Computed values

silver iridium fluoride AgIr₂F₁₁ [I4/mcm, no. 140] by r²SCAN shifted to the HSE06 gap => threshold energy for direct absorption of 10 per micrometer 1.76 eV, photovoltaic efficiency limit of a 0.5 μm film from direct optical transitions 27.5 %
francium potassium indium fluoride Fr₂KInF₆ [Fm3̄m, no. 225] by r²SCAN shifted to the HSE06 gap with spin–orbit coupling => threshold energy for direct absorption of 10 per micrometer 8.19 eV, absorption coefficient at 589 nm from direct transitions 0.00 per μm, photovoltaic efficiency limit of a 0.5 μm film from direct optical transitions 0.0 %
CsNa3Sr4Cl12 [Im-3] by r²SCAN+rVV10 shifted to the HSE06 gap => threshold energy for direct absorption of 10 per micrometer 7.33 eV, absorption coefficient at 589 nm from direct transitions 0.00 per μm, photovoltaic efficiency limit of a 0.5 μm film from direct optical transitions 0.0 %
Ca4Al6O13 [I-43m] by r²SCAN shifted to the HSE06 gap => threshold energy for direct absorption of 10 per micrometer 6.68 eV, absorption coefficient at 589 nm from direct transitions 0.00 per μm, photovoltaic efficiency limit of a 0.5 μm film from direct optical transitions 0.0 %